Compound	Space group	System	Functional	Remark	Result
orthorhombic TiMo2NbO8	Cmm2	lattice parameters set to TiV2NbO8 values	GGA-PBE	-	density of electronic states g(E) within roughly 0.4 eV on either side of the Fermi level 0.389 states/eV per atom
orthorhombic tin (Sn)	Imma	-	PBE+SOC	-	density of electronic states g(E) within roughly 0.4 eV on either side of the Fermi level 0.510 states/eV per atom
Ti2MoWSi8	C222	-	GGA-PBE	-	density of electronic states g(E) within roughly 0.4 eV on either side of the Fermi level 0.360 states/eV per atom
tetragonal Ti2TaNi2Al11	P4mm	+2% (100) biaxial strain	GGA-PBEsol	-	density of electronic states g(E) within roughly 0.4 eV on either side of the Fermi level 0.417 states/eV per atom
rhombohedral Sn3Ge2C9	R3m	under 1.5 GPa	vdW-DF2	-	density of electronic states g(E) within roughly 0.4 eV on either side of the Fermi level 0.122 states/eV per atom
orthorhombic MoAsI	Pnma	-1% (001) biaxial strain	optB88-vdW	-	density of electronic states g(E) within roughly 0.4 eV on either side of the Fermi level 0.584 states/eV per atom
monoclinic TiWMo2Se6Te2	Cm	-0.5% (100) biaxial strain	r2SCAN+rVV10	-	density of electronic states g(E) within roughly 0.4 eV on either side of the Fermi level 0.322 states/eV per atom
tetragonal HfVN2	P4/mmm	spin-unpolarized	LAK	-	density of electronic states g(E) within roughly 0.4 eV on either side of the Fermi level 0.747 states/eV per atom; relative energy vs. FM start 639.3 meV per V atom
TaNbC2	P-6	-	LAK	-	density of electronic states g(E) within roughly 0.4 eV on either side of the Fermi level 0.458 states/eV per atom
hexagonal RbAu4Tl6	P-6m2	-	GGA-PBEsol	doubtful	density of electronic states g(E) within roughly 0.4 eV on either side of the Fermi level 0.359 states/eV per atom
Te	Pm-3m	started as Pm-3m	rev-vdW-DF2	-	density of electronic states g(E) within roughly 0.4 eV on either side of the Fermi level 0.597 states/eV per atom
cubic LiAg2Al	Fm-3m	-	GGA-PBE	-	density of electronic states g(E) within roughly 0.4 eV on either side of the Fermi level 0.257 states/eV per atom
hexagonal B3N2As	P-6m2	-	vdW-DF	-	density of electronic states g(E) within roughly 0.4 eV on either side of the Fermi level 0.132 states/eV per atom
trigonal MnZnO2	P3m1	ferromagnetically ordered	GGA-PBEsol	-	density of electronic states g(E) within roughly 0.4 eV on either side of the Fermi level 0.109 states/eV per atom; DOS spin polarization near E_F 72.06 %; largest single-site spin moment (m_max) 4.334 μB
L10 PdPt	P4/mmm	-	LDA	doubtful	density of electronic states g(E) within roughly 0.4 eV on either side of the Fermi level 1.509 states/eV per atom
cubic Mg3Ru2	P4_132	-	SCAN	-	density of electronic states g(E) within roughly 0.4 eV on either side of the Fermi level 0.463 states/eV per atom